Computed values

MnAuZn (Pnma) by DFT-r2SCAN → largest atomic moment 4.09 μB, magnetisation 1.05 T, size of the spin polarisation at Fermi level 9 %, lead of parallel spins over the best other order 22.3 meV per magnetic atom